DFT results

bare Mo(110) surface, Cl atom (bonded to Ta, and to Mo of the surface; one of 2 alike) of intact adsorbed TaCl5, surface coverage 0.89 nm⁻² by r2SCAN+rVV10 (remark: at best metastable, as a reacted form is lower) -> Cl–Ta bond length 2.49 angstrom, interatomic distance of the Cl-Mo bond (adsorbate to substrate) 2.46 angstrom, Δz above the uppermost heavy atom of the adsorbate-free surface 2.6 angstrom
distorted form of the adsorbate-free c-TaN(100) surface, Cl atom (bonded to Ta of the surface) of reacted SiMe3Cl (split into C3H9Si (on Ta) and Cl (on Ta)), surface coverage 0.65 nm⁻² by r2SCAN+rVV10 (remark: the thin slab distorts; the surface is metastable, as it has a lower form; other products may be lower) -> interatomic distance of the Cl-Ta bond (adsorbate to substrate) 2.40 angstrom, Δz above the uppermost heavy atom of the adsorbate-free surface 1.9 angstrom
bare Ir(111) surface, Cl atom (in Cl4Ta; bonded to Ta, and to Ir of the surface; one of 3 alike) of the adsorbed product of the step TaCl5 → TaCl4* + Cl*, surface coverage 0.98 nm⁻² by r2SCAN+rVV10 (remark: the product may have lower forms) -> Cl–Ta bond length 2.42 angstrom, interatomic distance of the Cl-Ir bond (adsorbate to substrate) 2.49 angstrom, Δz above the uppermost heavy atom of the adsorbate-free surface 2.6 angstrom
α-cristobalite SiO2(101) surface with 4.9 single silanol groups per nm², Cl atom (in CH3Cl3Ta; bonded to Ta; accepting an H bond from O; one of 3 alike) of the adsorbed product of the step O-TaCl4* + AlMe3 → O-TaMeCl3* + AlMe2Cl (earlier: TaCl5 binds at O-H and loses Cl as HCl), surface coverage 0.61 nm⁻² by r2SCAN+rVV10 (remark: the product may have lower forms) -> Cl–Ta bond length 2.36 angstrom, H···A hydrogen-bond length (accepted from O) 2.29 angstrom, Δz above the uppermost heavy atom of the adsorbate-free surface 1.2 angstrom
amorphous InGaZnO4 surface with OH at an areal density of 6.9 nm⁻², Cl atom (in Cl3HOTa; bonded to Ta; accepting an H bond from O; one of 2 alike) of the adsorbed product of the step O-TaCl4* + H2O → O-TaCl3(OH)* + HCl (earlier: TaCl5 binds at O-H and loses Cl as HCl), surface coverage 0.86 nm⁻² by r2SCAN+rVV10 (remark: one small patch, and a learned potential made the glass; the surface is metastable, as it has a lower form; the product may have lower forms) -> Cl–Ta bond length 2.47 angstrom, H···A hydrogen-bond length (accepted from O) 2.17 angstrom, Δz above the uppermost heavy atom of the adsorbate-free surface 1.1 angstrom
bare RuAl(110), Cl atom (in Cl4Ta; bonded to Ta, and to Ru of the surface) of reacted TaCl5 (split into Cl4Ta (on Al and Ru) and Cl (on Al and Ru)), coverage 1.00 per nm² by r2SCAN+rVV10 (remark: other products may be lower) -> Cl–Ta bond length 2.41 angstrom, interatomic distance of the Cl-Ru bond (adsorbate to substrate) 2.43 angstrom, Δz above the uppermost heavy atom of the adsorbate-free surface 2.6 angstrom